DFT results

interstitial-type H defect near the boundary of non-crystalline Al$_{2}$O$_{3}$ on non-crystalline InGaZn$_{4}$O$_{7}$ (d = 0.8 Å from interface 1 into a-Al$_{2}$O$_{3}$, bonding: 1 O (q = +1), 1 Ga (q = -1)) was studied in HISS (remark: one site in one model; shallow levels aren't counted), where its stable charge state across the a-InGaZn$_{4}$O$_{7}$ band gap equals 1 e. Within PBE0-D3(BJ)//ωB97X-D3(BJ), the gas-phase dissociative electron attachment e⁻ + isoprene → CH3C(CH2)CCH2 + H⁻ (parent molecule: 2-methyl-1,3-butadiene) (remark: not checked against measurements) is found to have a thermochemical reaction threshold ΔE(0 K) of 3.49 eV. Within scalar-relativistic CCSD(T), an isolated pair of neutral Mg and Ti atoms (lowest electronic state found, relative to the separate atoms) (remark: not checked against measurements) is found to have an interaction energy at a separation of 0.15 Å of 9354.8 eV, an interaction energy at a separation of 0.2 Å of 5353.8 eV, an interaction energy at a separation of 0.25 Å of 3360.0 eV, an interaction energy at a separation of 0.3 Å of 2280.3 eV, an interaction energy at a separation of 0.35 Å of 1626.5 eV and an interaction energy at a separation of 0.4 Å of 1142.9 eV. the gas-phase dissociative ionization e⁻ + AcOnBu → CH3CH2CH2CHOC(O)CH3⁺ + H + 2 e⁻ (parent molecule: butyl acetate) was studied in ωB97M-V//ωB97X-D3(BJ), where its thermochemical reaction threshold ΔE(0 K) equals 10.55 eV. the gas-phase dissociation Zr(NMe2)(OH) → Zr(OH) + NMe2 was studied in r2SCAN-D4//ωB97X-D3(BJ) (remark: not checked against measurements; a ground state's spin is unsure), where its bond cleavage energy at 0 K equals 3.73 eV. Within ωB97M-V/SMD//B3LYP-D4 with 12 explicit outer waters and a learned potential's vibrations, the aqueous conversion of [La(NO3)(H2O)7]²⁺ (dodecahedral, singlet, ligand bound by 1 O) to [La(NO3)(H2O)7]²⁺ (capped square antiprismatic, singlet, ligand bound by 2 O) (ligand, in any protonation state: nitrate) (remark: not checked against measurements; unsure by about 10 kJ/mol) is found to have a standard Gibbs free energy change at 25 °C of 18.0 kJ/mol. The $\mathrm{B_{Si}}$-$\mathrm{H_{i}}$ associate in β-silicon nitride (total magnetic moment 0 μB for q = 0 and 1 μB for q = -1, metastable configuration at q = -1) was studied in r²SCAN (remark: it has rearranged away from the named sites; one charge is never the lowest (negative U); from an extrapolated curve; such values missed their lab check), where its Franck–Condon shift d$_{FC}$ in charge state -1, from the geometry of charge state 0 equals 1.12 eV. Within r²SCAN, the $\mathrm{Li_{Ga}}$-$\mathrm{Sn_{Ga}}$ associate in wurtzite gallium nitride [#186] (charge 0, C1 symmetry, local vibrational mode: the 2nd highest of 5, mainly a stretch of N-Li, in a phonon gap) (remark: its lab check passed, but had no case like this) is found to have a vibrational frequency in the harmonic approximation of 422 cm^-1, a harmonic mode frequency ω (defect Li as ⁶Li instead of ⁷Li) of 429 cm^-1 and a ν̃_harm (¹⁴N → ¹⁵N at an N 2.19 Å from the defect Li) of 416 cm^-1. the gas-phase dissociation WCl5(NCMe) → WCl5 + MeCN (NCMe: acetonitrile) was studied in r2SCAN-D4//ωB97X-D3(BJ) (remark: not checked against measurements), where its bond cleavage energy at 0 K equals 0.86 eV. gaseous Ta(O)Me⁺ (doublet, cation of: methyloxotantalum) was studied in ωB97X-D3(BJ), where its interatomic distance d(Ta-O) equals 1.667 Å, its interatomic distance d(Ta-C) equals 2.080 Å and its ∠C–Ta–O equals 100 deg. Within r2SCAN+rVV10, the 180° domain wall on (010) in polar orthorhombic (Pca21) ZrO2 (with the tetragonal pattern reversed and the polar layers in register, which is locally Pbca, strained across the polar axis by 0% along a and +1.5% along b) (remark: not checked against measurements) is found to have an E$_{DW}$ of -7.2 mJ/m², a collective domain-wall motion barrier (one step, O crossing the cation plane) of 200.2 mJ/m², a field that removes the barrier for the whole wall to move at 0 K (with oxygen crossing the cation plane) of 12 MV/cm, a change in polarisation across the wall, with O crossing the cation plane of 134.4 μC/cm2 and an expansion normal to the domain wall of -3 pm. Within RPBE ΔSCF on r2SCAN+rVV10 geometries, an F atom (bonded to Si of the surface) of reacted SiF2 (split into FSi (on Ni and Si) and F (on Si)) on clean NiSi(010) (Pnma setting, b the shortest axis) (adsorbed at an areal density of 0.89/nm²) (remark: its lab check passed, but had no case like this; the thin slab distorts; the surface is metastable, as it has a lower form; other products may be lower) is found to have a BE(F 1s) relative to the Fermi edge with single-line experimental calibration of 685.00 eV. (cyclopentadienyl)tris(dimethylamido)hafnium adsorbed on a full inhibitor layer of 2,2,6,6-tetramethyl-3,5-heptanedione (enol) (bound by Hthd + OH* → C11H19O2* + H2O; 1.7 per nm²), less one molecule per cell, on amorphous HfO$_{2}$ with 6.7 OH per 100 Å² of surface (cell footprint 1.19 nm²) was studied in rev-vdW-DF2//r2SCAN+rVV10 (remark: not checked against measurements; one patch of a glass that a learned potential made), where its molecular adsorption energy, E(surface + molecule) − E(surface) − E(molecule) equals -0.91 eV. the Ru monomer at an A step (square microfacet) on Ru(0001), with Mg at every third edge site was studied in RPBE (remark: the same calculation in r2SCAN+rVV10 missed its lab check on barriers; the adatom is metastable, as it's lower once it enters or rearranges the surface; the added element's arrangement is assumed), where its E$_{a}$ for hopping on the upper terrace equals 0.849 eV, its diffusion barrier for hopping along the lower step edge equals 1.511 eV, its E$_{a}$ for step descent by hopping (initial state at the upper step edge) equals 0.840 eV, its Ehrlich–Schwoebel barrier for hopping (step-descent saddle energy minus terrace saddle energy) equals 0.298 eV, its descent saddle-point energy for the exchange mechanism, relative to the upper-edge adsorption site equals 0.521 eV and its E$_{ES}$ (exchange), descent saddle relative to terrace saddle equals -0.021 eV. a free-standing (100) film of 6 cation layers cut from β (C2/m) Ga2O3 (indexed on a 12.2 × 3.0 × 5.8 Å cell, 2×1 cell, bare) was studied in r2SCAN+rVV10 (remark: not checked against measurements), where its surface stress along the 6.08 Å cell edge (tensile positive) equals 3.32 N/m, its diagonal component of the surface stress tensor perpendicular to the 6.08 Å lattice vector (tension taken as positive) equals 1.53 N/m and its magnitude of the surface shear stress along the 6.08 Å cell edge equals 0.00 N/m. the reaction Ta(CH3OH)N* → TaN* + CH3OH* on N-terminated ε-TaN(10-11) was studied in r2SCAN+rVV10//rev-vdW-DF2 (remark: this method puts whole depositions too far uphill), where its ΔE of reaction with adsorbates at infinite separation equals -0.08 eV. Ta on Ga's site in ZnInGaO4 [R3m] (ordered model, charge +2, no free-carrier scattering, averaged over directions) was studied in PBEsol (partly with r2SCAN force constants) + T-matrix and Boltzmann transport (remark: the same calculation in r2SCAN missed its lab check on dopants that give free carriers; the defect's scattering is probably a little low; the real, disordered material conducts heat much less well), where its phonon thermal conductivity at room temperature and a defect density of 1 × 10¹⁷ cm⁻³ equals 23.2 W/mK, its 300 K lattice thermal conductivity at a defect density of 1E18 cm-3 equals 23.2 W/mK, its phononic thermal conductivity at room temperature with 1 × 10¹⁹ defects per cubic centimetre equals 22.6 W/mK, its 300 K lattice thermal conductivity at a defect density of 1E20 cm-3 equals 18.8 W/mK and its phononic thermal conductivity at room temperature with 1 × 10²¹ defects per cubic centimetre equals 10.4 W/mK. Zn⁺ formation with allyl radical loss by electron impact in the gas phase (e + Zn(C3H5) → Zn⁺ + C3H5 + 2e) was studied in r2SCAN-D4//ωB97X-D3(BJ) (remark: not checked against measurements), where its thermochemical reaction threshold ΔE(0 K) equals 9.53 eV. gaseous V(SH) (name: (sulfanyl)vanadium) was studied in ωB97X-D3(BJ), where its ZPE equals 0.224 eV. Within ωB97M-V/SMD//B3LYP-D4, the second intermediate in the aqueous cleavage of the Si-O bond of SiF3-OSi(OH)3 (a cluster model of SiO2) by HF2⁻ with NH4⁺ (3 further explicit waters, etchant at 1 mol/L, its parts already together, associative path; at this point: adduct) is found to have a Wiberg bond index of the Si–O bond to the leaving group of 0.54, an IAO-derived charge of the silicon center of 1.98 e and a net atomic charge of the leaving O from IAO population analysis of -1.04 e. gallium arsenide [#216] ((111)[11$\bar{2}$] shear superimposed on a constant hydrostatic tensile stress of 2 GPa, other stress components relaxed, stress and strain relative to the hydrostatic state) was studied in HSE06 on r2SCAN geometries (remark: on a coarse k-mesh that may miss the band edges), where its band gap at the r2SCAN maximum stress equals 0.00 eV. Within r2SCAN+rVV10, Zr-doped wurtzite Al$_{0.75}$Sc$_{0.25}$N with Zr on 6.25% of cation sites and charge-compensating vacancies on 2.08% of cation sites ((0001) epitaxial film, -1% biaxial strain, alloy modeled by one Al$_{32}$Sc$_{12}$Zr$_{3}$N$_{48}$ SQS) is found to have an average QTAIM atomic charge of Al of 2.50 e, an average QTAIM atomic charge of Sc of 1.88 e, an average QTAIM atomic charge of Zr of 2.32 e and an average QTAIM atomic charge of N of -2.28 e. Within PBEsol + non-self-consistent spin-orbit coupling on rescaled r2SCAN geometries, a substrate-free layer, 0.31 nm thick, parallel to the (010) plane of rhodium silicide [#62] (2 ML, T = 300 K, I ∥ [100]) (remark: not checked against measurements; very sensitive to the Fermi level) is found to have a Sharvin conductance per width G$_{Sh}$/W at a Fermi-level offset of -0.2 eV of 2.54 G₀/nm, a Sharvin conductance per width G$_{Sh}$/W at a Fermi-level offset of -0.1 eV of 2.41 G₀/nm, a Sharvin conductance per width G$_{Sh}$/W at a Fermi-level offset of +0.1 eV of 1.65 G₀/nm and a Sharvin conductance per width G$_{Sh}$/W at a Fermi-level offset of +0.2 eV of 2.22 G₀/nm. nickel incorporated at one Si lattice site 1.9 Å beneath the TaSi$_{2}$(10$\bar{1}$2) surface (Si-terminated) was studied in rev-vdW-DF2, where its perpendicular height of nickel measured from the outermost atoms of the clean surface equals -2.02 Å, its Ni offset from the lattice site equals 0.14 Å, its Ni–Si nearest-neighbour distance equals 2.38 Å, its Ni–Ta nearest-neighbour distance equals 2.63 Å, its partial charge on Ni from Bader analysis equals -0.55 e and its maximum host-atom displacement Δr$_{max}$ equals 0.28 Å. Si on Pd's site paired with one Pd vacancy in PdSi [Pnma] was studied in r2SCAN + transition-state theory with r2SCAN vibrations (remark: this method missed its lab check on diffusion in compounds; a lower path may exist), where its base-10 logarithm of the b-axis defect diffusivity in cm²/s at 300 °C equals -14.6. Within r2SCAN+rVV10, the reaction Ru(EtCp)2 → C14H17Ru* + H* (by C-H scission, on the surface's metal atoms; Ru(EtCp)2 = bis(ethylcyclopentadienyl)ruthenium) at a full inhibitor layer of butanethiol (bound by BuSH → C4H9S* + ½ H2; 5.6 per nm²) on clean TiN(100) surface (cell footprint 1.78 nm²) (remark: not checked against measurements; from a constrained structure, not a true saddle; the inhibitors move aside, over an unknown barrier; the reference layer relaxed to a lower form) is found to have an apparent activation energy relative to the separated reactants of 3.79 eV and a change in transition-state energy due to the inhibitor (inhibited − uninhibited, most favorable site on each) of 3.47 eV. An O atom (bonded to 1 In and 2 Ga; 3.91 Å from the defect) at interstitial H (charge +1; as a hydroxyl; nearest metals Ga at 2.5 Å, Zn at 2.5 Å, In at 3.0 Å, Ga at 3.4 Å and In at 3.4 Å) in amorphous multicomponent oxide with In, Ga and Zn cations in a mole ratio of 1:4:1 was studied in LAK on r2SCAN geometries (remark: such values missed their lab check; a learned potential made the glass), where its ¹⁷O quadrupolar coupling constant C_Q equals 5.65 MHz. Within r2SCAN on r2SCAN+rVV10 geometries, an N atom (in C12H29HfN3; bonded to 2 C and Hf; N-C 1.46 Å, N-Hf 2.02 Å; one of 2 alike) of the adsorbed product of the step O-Hf(NEt2)3* + H → O-Hf(NEt2)2(NEtCHMe)* + H2 (earlier: Hf(NEt2)4 binds at O-H and loses NEt2 as HNEt2) on α-cristobalite SiO$_{2}$ (101) with silanol number α$_{OH}$ = 4.9 nm⁻² (single silanols) (adsorbed at an areal density of 0.61/nm²) (remark: the product may have lower forms) is found to have a ground-state Bader charge of N of -1.27 e, a QTAIM charge of N in the presence of the core hole, including the hole's charge of -1.20 e, an adsorbate Bader electron gain in the core-hole state (overstates charge transfer) of 0.12 and a range of initial-state N 1s core-level shifts among like atoms (max − min) of 0.31 eV. CHC(CF)O on the (111) surface of copper was studied in rev-vdW-DF2, where its shortest C-Cu distance (adsorbate C, surface Cu) equals 1.94 Å, its C-H bond length of the adsorbed species equals 1.11 Å, its max. C-C bond length (adsorbate) equals 1.51 Å, its C-O bond length of the adsorbed species equals 1.23 Å and its C-F bond length of the adsorbed species equals 1.36 Å. an extra Cu atom in OSG (SiCOH) in which one quarter of the bridges are CH$_{2}$ (E$_{F}$ = E$_{g}$/2 above the VBM) was studied in r2SCAN+rVV10 on r2SCAN geometries (remark: not checked against measurements; the glass is a bond-switching model), where its energetically favored charge state equals 1 e. the isolated neutral Li–Pt diatomic system (lowest-energy state found, with respect to the isolated atoms) was studied in scalar-relativistic LDA (remark: not checked against measurements; lacks spin-orbit coupling, which matters here), where its interaction energy at a separation of 1.3 Å equals 4.145 eV, its interaction energy at a separation of 1.4 Å equals 1.649 eV, its interaction energy at a separation of 1.5 Å equals 0.032 eV, its interaction energy at a separation of 1.6 Å equals -1.054 eV and its interaction energy at a separation of 1.8 Å equals -2.592 eV. Interstitial Nb in diamond cubic Si [Fd-3m] (in its lowest form at each charge) was studied in HSE06 (remark: the spin is unsure), where its principal value of the isotropic elastic dipole tensor, P, for q = +1 and E$_{F}$ = E$_{VBM}$ (positive = expansive) equals 5.9 eV.